Computed values

| formula | symmetry | system | functional | remark | formation energy per atom [eV atom⁻¹] |
|---|---|---|---|---|---|
| MnFe3Co4Ni8 | Pmm2 | - | GGA-PBEsol | - | -0.05 |
| orthorhombic Co3Zr2Si4 | Cmce | - | PET-OMat-S (machine-learned potential) | - | -0.81 |
| La4ZnCdAs8 | I-42m | - | GGA-PBEsol | - | -0.91 |
| monoclinic V5S8 | C2/m | - | SCAN+rVV10 | doubtful: it includes the strain energy of another functional's geometry | -1.24 |
| monoclinic InAlB4N2Sb4 | Cm | - | GGA-PBEsol | - | 0.09 |
| monoclinic PtNi3Co2Si6 | Pm | - | r²SCAN | - | -0.42 |
| monoclinic Ir2Ca3B | C2/c | - | HSE | doubtful: it includes the strain energy of another functional's geometry | -0.44 |
| Y3RhPd2InSn2 | Amm2 | - | vdW-DF3-opt2 | doubtful: it includes the strain energy of another functional's geometry | -0.93 |
| Hf4AlP | I422 | - | MS1 | doubtful: it includes the strain energy of another functional's geometry | -0.68 |
| Cr3Si-type NiV3 | - | - | HSE | doubtful: it includes the strain energy of another functional's geometry | -0.13 |
| W2SeTe3 | Pmc21 | sheet, 1 layer | r2SCAN+rVV10 | - | -0.12 |
| Ni5PdC2 | C2 | - | HSE | - | 0.14 |
| tetragonal NiRh5 | P4/mmm | - | SevenNet-l3i5 (machine-learned potential) | - | 0.02 |
| tetragonal Sc4Mg5 | I4/mmm | - | r2SCAN+SOC | - | -0.04 |
| orthorhombic Nb2CdO6 | Amm2 | - | r²SCAN | - | -2.44 |
| TaVGe | P-62m | - | HSE | - | -0.57 |
| tetragonal BeCa2N2 | I4/mmm | - | GGA-PBEsol | - | -1.07 |
| Hf7ZrC3N5 | P3m1 | - | MS-B86bl | doubtful: it includes the strain energy of another functional's geometry | -1.30 |
| pucherite (VBiO4) | - | - | HSE | - | -2.00 |
| cubic GaOsNbMg | F-43m | - | GGA-PBEsol | - | -0.20 |
| tetragonal Al3CuPd2 | P4/mmm | - | HSE | doubtful: it includes the strain energy of another functional's geometry | -0.78 |
| rhombohedral Pt2Nb3Ta3 | R32 | - | MACE-MPA-0 (machine-learned potential) | - | -0.42 |
| WRu4 | I4/m | - | PET-OMat-S (machine-learned potential) | - | 0.06 |
| monoclinic NiNbZrP | P21/m | - | r2SCAN+rVV10 | - | -0.95 |